* Cs3RbO4 in C2: revPBE (remark: doubtful: it includes the strain energy of another functional's geometry) energy of mixing from CsO and RbO in the Immm structure 2.882 meV/atom